Computed values

The reaction MeOH → OMe* + H* (dissociative adsorption) on bare rutile TiO2(110) (1.15 nm² cell) was studied in r²SCAN+rVV10 (remark: sensitive to the slab's thickness), where its d(H–O) at the TS (bond formed) equals 1.22 Å, its d(O–Ti) at the TS (bond formed) equals 1.99 Å, its R(H-O) in the transition-state geometry, bond broken equals 1.22 Å and its lower bound on ν_imag at the transition state equals 839 1/cm.

The reaction O-Zr(OtBu)3* + H2O → O-Zr(OH)(OtBu)2* + tBuOH (co-reactant's ligand exchange; following O-H* + Zr(OtBu)4 → O-Zr(OtBu)3* + tBuOH; the grafted Zr is bonded to two O of the surface) on hydroxylated ZrO2(-111) of the monoclinic phase, with 4.5 bridging OH groups per nm² (computational cell spanning 1.33 nm^2) was studied in r²SCAN+rVV10, where its TS bond length of the new H-O bond equals 1.09 Å, its TS bond length of the new Zr-O bond equals 2.71 Å, its saddle-point distance R(O···H) of the bond broken in the reaction equals 1.34 Å, its interatomic Zr-O distance at the TS for the shorter of two bonds that break equals 2.15 Å and its interatomic Zr-O distance at the TS for the longer of two bonds that break equals 4.07 Å.

Within r²SCAN+rVV10, the reaction MeOH → OMe* + H* (dissociative adsorption) on bare monoclinic HfO2(-111) (1.31 nm² cell) is found to have a TS bond length of the new H-O bond of 1.26 Å, a TS bond length of the new O-Hf bond of 2.18 Å, a saddle-point distance R(H···O) of the bond broken in the reaction of 1.20 Å and a lower bound on the magnitude of the TS imaginary frequency of 703 1/cm.

The reaction N2H4 → NHNH2* + H* (dissociative adsorption) on unfunctionalized a-InGaZnO4 (computational cell spanning 1.16 nm^2) was studied in r²SCAN+rVV10 (remark: one patch of a glass that a learned potential made), where its TS bond length of the new H-O bond equals 1.17 Å, its TS bond length of the new N-In bond equals 2.38 Å, its saddle-point distance R(H···N) of the bond broken in the reaction equals 1.36 Å and its lower bound on the magnitude of the TS imaginary frequency equals 907 1/cm.

The reaction O-H* + Ti(OtBu)4 → O-Ti(OtBu)3* + tBuOH (first ligand exchange) on α-cristobalite SiO2(101) slab with 4.9 single Si–OH groups per square nanometer of surface (computational cell spanning 1.63 nm^2) was studied in r²SCAN+rVV10, where its TS bond length of the new H-O bond equals 1.12 Å, its TS bond length of the new Ti-O bond equals 2.34 Å, its saddle-point distance R(O···H) of the bond broken in the reaction equals 1.30 Å, its saddle-point distance R(Ti···O) of the bond broken in the reaction equals 1.99 Å and its lower bound on the magnitude of the TS imaginary frequency equals 290 1/cm.

Within r²SCAN+rVV10, the reaction H2O → OH* + H* (dissociative adsorption) on adsorbate-free Cu(111) (0.88 nm² simulation cell) is found to have a R(H-O) in the transition-state geometry, bond broken of 1.40 Å and a lower bound on ν_imag at the transition state of 1349 1/cm.